{"formula": "Sr2Pd4As3Pb", "sg": "P-4m2", "case": "-2.25% biaxial strain in the (110) plane, other dimensions held", "xc": "MS-B86bl", "density of states within about 0.2 eV of the Fermi level [states/eV per atom]": 0.510, "mean in-plane stress, positive in tension [GPa]": -5.020}
{"formula": "Nb-Mo compound NbMo7", "sg": "P4/mmm", "case": "at 5 GPa", "xc": "DFT-r2SCAN", "density of states within about 0.2 eV of the Fermi level [states/eV per atom]": 0.503}
{"formula": "CrFe2Ni5", "sg": "I4/mmm", "xc": "PBEsol+SOC", "remark": "doubtful", "density of states within about 0.2 eV of the Fermi level [states/eV per atom]": 0.913, "largest spin moment on one atom [μB]": 2.544, "largest orbital moment on one atom, in size [μB]": 0.058}
{"formula": "PtPdGeSi", "sg": "Pm", "case": "-2% uniaxial strain along [001]", "xc": "rSCAN", "density of states within about 0.2 eV of the Fermi level [states/eV per atom]": 0.236}
{"formula": "palladium nickel platinum silicide (PdNiPtSi2)", "sg": "Pmc21", "case": "+1.2% biaxial strain in the (100) plane", "xc": "DFT-r2SCAN", "density of states within about 0.2 eV of the Fermi level [states/eV per atom]": 0.154, "energy relative to the unstrained cell [meV/atom]": 1.921, "mean in-plane stress, positive in tension [GPa]": 1.983}
{"formula": "niobium manganese telluride (NbMn2Te6)", "sg": "C2/m", "xc": "optB88-vdW", "density of states within about 0.2 eV of the Fermi level [states/eV per atom]": 0.502, "spin polarisation near the Fermi level [%]": -37.35, "largest spin moment on one atom [μB]": 2.565}
{"formula": "fcc iridium", "sg": "Fm-3m", "case": "+4.5% shear strain between [110] and [001]", "xc": "SCAN", "density of states within about 0.2 eV of the Fermi level [states/eV per atom]": 0.782, "mean Fermi velocity [10⁵ m/s]": 8.811, "energy relative to the unstrained cell [meV/atom]": 26.90, "shear stress [GPa]": 14.07}
{"formula": "Fe7Sn", "sg": "I4/mmm", "case": "-3% uniaxial strain along [001], other dimensions held", "xc": "DFT-PBEsol", "density of states within about 0.2 eV of the Fermi level [states/eV per atom]": 0.969, "spin polarisation near the Fermi level [%]": -4.27, "largest spin moment on one atom [μB]": 2.416, "magnetocrystalline anisotropy (positive for an easy axis) [meV/atom]": 0.020, "magnetocrystalline anisotropy per volume (positive for an easy axis) [MJ/m³]": 0.279, "orbital moment of the most magnetic element [μB]": 0.053}
{"formula": "tantalum titanium selenide (TaTi2Se6)", "sg": "C2/m", "case": "-3.6% biaxial strain in the (001) plane", "xc": "BEEF-vdW", "density of states within about 0.2 eV of the Fermi level [states/eV per atom]": 0.464, "energy relative to the unstrained cell [meV/atom]": 11.14, "mean in-plane stress, positive in tension [GPa]": -1.954}
{"formula": "tantalum niobium selenide (TaNbSe5)", "sg": "Pm", "xc": "LAK", "density of states within about 0.2 eV of the Fermi level [states/eV per atom]": 0.581}
{"formula": "strontium zinc silicide (Sr3Zn4Si2)", "sg": "C2/m", "case": "+0.75% biaxial strain in the (001) plane", "xc": "DFT-PBEsol", "density of states within about 0.2 eV of the Fermi level [states/eV per atom]": 0.450, "energy relative to the unstrained cell [meV/atom]": 0.770, "mean in-plane stress, positive in tension [GPa]": 0.829}
{"formula": "Ti-V-Ru compound Ti3VRu4", "sg": "P4/mmm", "xc": "WC", "density of states within about 0.2 eV of the Fermi level [states/eV per atom]": 0.581}
{"formula": "W-Rh-Ni compound WRhNi2", "sg": "I4/mmm", "xc": "DFT-r2SCAN", "density of states within about 0.2 eV of the Fermi level [states/eV per atom]": 0.665, "mean Fermi velocity [10⁵ m/s]": 3.451}
{"formula": "Sc6HfZr", "sg": "Pmm2", "xc": "DFT-HSE06", "density of states within about 0.2 eV of the Fermi level [states/eV per atom]": 1.254}
{"formula": "Mn4SnC2As", "sg": "P-6m2", "xc": "vdW-DF2", "remark": "not the ground state", "density of states within about 0.2 eV of the Fermi level [states/eV per atom]": 0.693, "spin polarisation near the Fermi level [%]": -30.58, "largest spin moment on one atom [μB]": 2.153}
{"formula": "Rh-Ni-Cu-Al compound RhNi2Cu2Al5", "sg": "P4mm", "case": "+1% biaxial strain in the (001) plane", "xc": "DFT-r2SCAN", "density of states within about 0.2 eV of the Fermi level [states/eV per atom]": 0.348, "mean in-plane stress, positive in tension [GPa]": 1.783}
{"formula": "VTe2 (vanadium ditelluride)", "sg": "P63mc", "case": "at 0.5 GPa", "xc": "DFT (LDA)", "density of states within about 0.2 eV of the Fermi level [states/eV per atom]": 0.943}
{"formula": "Ti-Cu compound Ti2Cu3", "sg": "I4/mmm", "xc": "mBEEF", "density of states within about 0.2 eV of the Fermi level [states/eV per atom]": 0.548, "spin polarisation near the Fermi level [%]": -18.32, "largest spin moment on one atom [μB]": 0.479}
{"formula": "niobium silver telluride (Nb2AgTe4)", "sg": "P3m1", "xc": "DFT (LDA)", "density of states within about 0.2 eV of the Fermi level [states/eV per atom]": 0.643}
{"formula": "nickel nitride (Ni3N2)", "sg": "R-3c", "xc": "DFT-r2SCAN", "density of states within about 0.2 eV of the Fermi level [states/eV per atom]": 1.047}
{"formula": "Mn-Cu-Ga compound Mn5CuGa4", "sg": "P4/mmm", "xc": "DFT-PBEsol", "density of states within about 0.2 eV of the Fermi level [states/eV per atom]": 0.795, "spin polarisation near the Fermi level [%]": -52.56, "largest spin moment on one atom [μB]": 2.602}
{"formula": "Ag-Ni-Al compound Ag2NiAl4", "sg": "R-3m", "xc": "WC", "density of states within about 0.2 eV of the Fermi level [states/eV per atom]": 0.283}
{"formula": "TiRh2Al5", "sg": "Cm", "case": "+1.6% uniaxial strain along [001]", "xc": "DFT-HSE06", "density of states within about 0.2 eV of the Fermi level [states/eV per atom]": 0.366}
{"formula": "WMo2SiN2", "sg": "P4mm", "xc": "DFT-PBEsol", "density of states within about 0.2 eV of the Fermi level [states/eV per atom]": 0.425}
{"formula": "Ni-Ag-Cu compound NiAgCu2", "sg": "P2/m", "xc": "PBEsol+SOC", "density of states within about 0.2 eV of the Fermi level [states/eV per atom]": 0.520}
{"formula": "Ba2Mn2O5", "sg": "P4/mmm", "xc": "SCAN", "remark": "not the ground state", "density of states within about 0.2 eV of the Fermi level [states/eV per atom]": 0.210, "spin polarisation near the Fermi level [%]": 92.35, "largest spin moment on one atom [μB]": 3.668}
{"formula": "Ti-Cu-Al compound Ti2CuAl2", "sg": "R3m", "case": "-1% uniaxial strain along [0001]", "xc": "DFT-PBEsol", "density of states within about 0.2 eV of the Fermi level [states/eV per atom]": 0.773, "energy relative to the unstrained cell [meV/atom]": 1.013, "uniaxial stress, positive in tension [GPa]": -2.154}
{"formula": "Ir-Ni compound Ir5Ni", "sg": "Cmmm", "case": "on the lattice of Co5Ni", "xc": "HSEsol", "density of states within about 0.2 eV of the Fermi level [states/eV per atom]": 0.668}
{"formula": "Zr3S3Se2Te", "sg": "P3m1", "case": "+1.6% biaxial strain in the (0001) plane", "xc": "rev-vdW-DF2", "density of states within about 0.2 eV of the Fermi level [states/eV per atom]": 0.216, "energy relative to the unstrained cell [meV/atom]": 4.860, "mean in-plane stress, positive in tension [GPa]": 1.901}
{"formula": "barium copper telluride (BaCuTe2)", "sg": "P4/nmm", "xc": "v2-sregTM", "density of states within about 0.2 eV of the Fermi level [states/eV per atom]": 0.226}
{"formula": "Zr6CBi", "sg": "R-3", "xc": "MS-B86bl", "density of states within about 0.2 eV of the Fermi level [states/eV per atom]": 0.597}
{"formula": "lead niobium tin oxide (Pb2NbSnO6)", "sg": "P4/mmm", "xc": "DFT (LDA)", "remark": "doubtful", "density of states within about 0.2 eV of the Fermi level [states/eV per atom]": 0.398}